Calculated properties

formula	symmetry	case	method	remark	result
HfNb3Mo2N6	P3m1	-	DFT (r2SCAN)	-	density of states within about 0.4 eV of the Fermi level 0.392 states/eV per atom
BaNbAs	P4/nmm, No. 129	Ba_{i} (q = 0), cell size N_atoms = 48	DFT (r2SCAN)	-	density of states within about 0.4 eV of the Fermi level 0.469 states/eV per atom
YAsTe	P4/nmm	-	vdW-DF3-opt2	-	density of states within about 0.4 eV of the Fermi level 0.336 states/eV per atom
Al	P4132	-	hybrid DFT (HSE06)	doubtful	density of states within about 0.4 eV of the Fermi level 0.338 states/eV per atom
TiNiSi4	C2/m, No. 12	-	DFT-PBEsol	-	density of states within about 0.4 eV of the Fermi level 0.347 states/eV per atom
Zr4MoIr3	I4/mmm	neutral Ir-on-Zr antisite, 32-atom cell	r2SCAN+D3(BJ)-ATM	-	density of states within about 0.4 eV of the Fermi level 0.538 states/eV per atom
Ti2Sn3Se10	P-1, No. 2	-	rVV10	-	density of states within about 0.4 eV of the Fermi level 0.420 states/eV per atom
Pd12CuIn3	P4/mmm, No. 123	Cd_{In} (site 1 of 2), site fraction 1/6	DFT (r2SCAN)	-	density of states within about 0.4 eV of the Fermi level 0.775 states/eV per atom
Y2IrNi3	R-3m, No. 166	Au_{Ir}, site fraction 1/4	DFT-PBEsol	-	density of states within about 0.4 eV of the Fermi level 0.780 states/eV per atom
NbV4Pt5	P4/mmm, No. 123	-	r2SCAN+SOC	-	density of states within about 0.4 eV of the Fermi level 0.730 states/eV per atom
BaAg2Ge2	I4/mmm, No. 139	-	optB88-vdW	-	density of states within about 0.4 eV of the Fermi level 0.382 states/eV per atom
SrLa2AlO	P2/m, No. 10	Cl_{O}, site fraction 1/6	DFT (r2SCAN)	-	density of states within about 0.4 eV of the Fermi level 0.536 states/eV per atom
IrCoSi	P4/nmm, No. 129	Ag_{Ir}, site fraction 1/8	vdW-DF	-	density of states within about 0.4 eV of the Fermi level 1.030 states/eV per atom
SnSi3	P3m1	neutral Sn vacancy (site 2 of 3), 36-atom cell	r2SCAN+rVV10	-	density of states within about 0.4 eV of the Fermi level 0.178 states/eV per atom
Sr3Au2	R-3, No. 148	Ag_{Au}, site fraction 1/12	hybrid DFT (HSE06)	-	density of states within about 0.4 eV of the Fermi level 0.570 states/eV per atom
TiV2Ir	F-43m	neutral Ti-on-V antisite (next to 4 Ir and 4 V), 32-atom cell	DFT (r2SCAN)	-	density of states within about 0.4 eV of the Fermi level 0.883 states/eV per atom
Zr2Ni12Si7	P-3, No. 147	Sb_{Si} (6-fold site), site fraction 1/14	HSEsol	-	density of states within about 0.4 eV of the Fermi level 0.351 states/eV per atom
Ti4BiN2S	P-6m2	Sn substituting for Ti (site 1 of 2), 1 in 16	DFT (LDA)	-	density of states within about 0.4 eV of the Fermi level 0.546 states/eV per atom
B33 HfPt	Cmcm, No. 63	Va_{Pt} (q = 0), cell size N_atoms = 24	mBEEF	-	density of states within about 0.4 eV of the Fermi level 0.545 states/eV per atom
Sc4Ru2GaSn	R-3m, No. 166	Va_{Sn} (q = 0), cell size N_atoms = 32	r2SCAN+SOC	-	density of states within about 0.4 eV of the Fermi level 0.499 states/eV per atom
NbMo3Se4Te4	P3m1, No. 156	-	hybrid DFT (HSE06)	-	density of states within about 0.4 eV of the Fermi level 0.256 states/eV per atom
MnFeIrAl	R3m, No. 160	-	optB86b-vdW	doubtful	density of states within about 0.4 eV of the Fermi level 0.684 states/eV per atom; largest spin moment on one atom 2.769 μB
ZrPtS3Te	P3m1, No. 156	S_{Te} (q = 0), cell size N_atoms = 24	rVV10	-	density of states within about 0.4 eV of the Fermi level 0.225 states/eV per atom
Ta2IrAl3	P63/mmc	-	DFT (r2SCAN)	-	density of states within about 0.4 eV of the Fermi level 0.491 states/eV per atom